{"formula": "CH₃CH₂I* → C₂H₅* + I* on Ru(0001) at a DMPD precoverage of 1.3 nm⁻²", "case": "1.59 nm² cell, dmpd: 2,4-dimethylpentadienyl", "xc": "rev-vdW-DF2", "remark": "this method missed its lab check on clean surfaces' barriers; further bonds break past the saddle", "activation barrier relative to the adsorbed reactant [eV]": 0.18, "reverse reaction barrier with respect to separately adsorbed products [eV]": 1.74}
{"formula": "the reaction Al(CH3CH(CH2)CH3)(Me-amd)* → Al(Me-amd)* + CH3CH(CH2)CH3* on Al/Ru-terminated RuAl(110)", "case": "Me-amd: N,N'-dimethylacetamidinate", "xc": "r2SCAN+rVV10//rev-vdW-DF2", "remark": "the same calculation in rev-vdW-DF2 missed its lab check; the slab's lower magnetic state isn't used", "activation barrier relative to the adsorbed reactant [eV]": 0.36}
{"formula": "reaction HfCp2(NH)* → HfCp2N* + H* on Hf/N-terminated HfN(100)", "xc": "r2SCAN+rVV10//rev-vdW-DF2", "remark": "the same calculation in rev-vdW-DF2 missed its lab check; an adsorbate's ring lies on the surface, and has nearly left its metal", "activation barrier relative to the adsorbed reactant [eV]": 1.83}
{"formula": "*N₂H₄ → *NH₂NH + *H on PF₃*-precovered Mo(110), 3.6 PF₃* nm⁻²", "case": "cell cross-section 1.12 nm^2", "xc": "r2SCAN+rVV10//rev-vdW-DF2", "remark": "the same calculation in rev-vdW-DF2 missed its lab check on clean surfaces' barriers; the barrier may be too high, as the path starts above the reactants' lowest state", "activation barrier relative to the adsorbed reactant [eV]": 0.97, "reverse reaction barrier with respect to separately adsorbed products [eV]": 1.93, "ΔΔE_TS (covered − clean, each vs. gas phase) [eV]": -0.28}
{"formula": "breakdown of CHCH(CH)O already adsorbed on iridium (100) into CHCHO* and CH*", "xc": "rev-vdW-DF2", "remark": "this method missed its lab check", "activation barrier relative to the adsorbed reactant [eV]": 0.54}
{"formula": "reaction Rh(acac)(cod)* → Rh(cyclo[CCH2CH2CHCHCH2CH2CH])(acac)* + H* on Rh(211) precovered with 4.5 Si per nm²", "case": "1.78 nm² cell, acac: acetylacetonate, cod: 1,5-cyclooctadiene", "xc": "optB88-vdW//rev-vdW-DF2", "remark": "the same calculation in rev-vdW-DF2 missed its lab check on clean surfaces' barriers", "activation barrier relative to the adsorbed reactant [eV]": 0.70, "saddle-point energy with respect to the gaseous reactant [eV]": -2.49}
{"formula": "the reaction MoO2Br2* → MoOBr2* + O* on Si-terminated tetragonal MoSi2(112) precovered with 16.9 Si per nm²", "case": "1.24 nm² cell", "xc": "RPBE//rev-vdW-DF2", "remark": "the surface itself rearranges; the layer rearranges into a lower form than its reference; the layer has a lower arrangement that the search missed; the barrier may be too high, as the path starts above the reactants' lowest state; counts from the reactant's rearranged layer; the top may be too high, as its layer is in a higher form than the reactant's", "activation barrier relative to the adsorbed reactant [eV]": 0.68}
{"formula": "the reaction SiH3N(CH3)2* → SiH2N(CH3)2* + H* on Ni-terminated δ-Ni2Si(100) (axes b < a < c) precovered with 13.4 Si per nm²", "case": "1.05 nm² cell", "xc": "optB88-vdW//rev-vdW-DF2", "remark": "the same calculation in rev-vdW-DF2 missed its lab check on clean surfaces' barriers; the surface itself rearranges", "activation barrier relative to the adsorbed reactant [eV]": 0.57, "saddle-point energy with respect to the gaseous reactant [eV]": -0.39}